Simulation summary

thermal ALD of TiSi2 on Si-terminated C54 TiSi2(111) using TiBr4 followed by Si3H8, doses: 10 Pa for 2 s then 100 Pa for 10 s, with 5 s purges
functional: a mean-field microkinetic model on rev-vdW-DF2 (worse than guessing on published processes)
remark: this model missed its lab check; saturation is unsure, as dense layers rebuild the surface; no growth of TiSi2; that may be false, as this functional puts deposition too far uphill
net Si growth per cycle at 100 °C: 0.00 atoms/nm²
net Ti growth per cycle at 100 °C: 0.00 atoms/nm²
net Si growth per cycle at 200 °C: 0.022 atoms/nm²
net Ti growth per cycle at 200 °C: 0.011 atoms/nm²
net Si growth per cycle at 300 °C: 0.028 atoms/nm²
net Ti growth per cycle at 300 °C: 0.014 atoms/nm²